Calculated properties

| Compound | Case | Theory | Remark | Heaped or upright form energy, taken relative to the flat-lying form [eV] |
|---|---|---|---|---|
| 4-atom Fe nanocluster on the CH$_3$-capped Si(111) surface, one CH$_3$ per top Si atom | prior to any reaction with the substrate | HSE06+D3(BJ)//r2SCAN+rVV10 | the same calculation in r2SCAN+rVV10 missed its lab check; may include a change of the surface itself; an atom lies within the surface; the lowest form lies wholly beneath the top layer; the two forms lie at unlike depths, so it's no preference of shape; the flat form isn't level | 3.12 |